DFT results

[B3LYP-D4/C-PCM] the transition state in the aqueous oxidation of the Si-H bond of SiH3-H by H2O2, 3 further explicit waters, etchant at 1 mol/L, one-step oxidation; at this point: Si-O forms, H-O forms, Si-H breaks and O-O breaks: Si–H_LG distance (LG: leaving group) = 1.559 Å, imag. freq. (abs. value) = 663 cm⁻¹, length of the forming Si–O bond = 1.853 Å, ∠(forming bond, bond to LG) = 62 °
[PBE0-D3(BJ)] gaseous Si3H8: Si-H bond distance = 1.49 Å, Si-Si distance = 2.34 Å
[B3LYP-D4/C-PCM] second transition state in the aqueous oxidation of the Si-H bond of Si(SiH3)(CH3)(OH)-H (a cluster model of silicon with carbon) by H2O2, 3 further explicit waters, etchant at 1 mol/L, multistep oxidation; at this point: H-O forms, Si-H breaks, O-O breaks and H transfer: Si–H_LG distance (LG: leaving group) = 1.574 Å, imag. freq. (abs. value) = 399 cm⁻¹
[B3LYP-D4/C-PCM] the transition state in the aqueous cleavage of the Si-H bond of Si(SiH3)3-H (a cluster model of silicon) by acid hydrolysis with H3O⁺, 3 further explicit waters, etchant at 1 mol/L, direct path with no adduct; at this point: Si-O forms, Si-H breaks and 3 H transfers: Si–H_LG distance (LG: leaving group) = 1.777 Å, imag. freq. (abs. value) = 559 cm⁻¹, length of the forming Si–O bond = 2.012 Å, ∠(forming bond, bond to LG) = 175 °